Calculated properties

According to DFT (r2SCAN), Hf2TiNi2Pd2As4 [Pm] has a mean Bader charge (Hf) of 1.71 e, a mean Bader charge (Ti) of 1.43 e, a mean Bader charge (Ni) of -0.17 e, a mean Bader charge (Pd) of -0.52 e and a mean Bader charge (As) of -0.87 e.